MgHf3Ru2 [P4/mmm]
functional: r2SCAN
volume: 18.1 Å³ per atom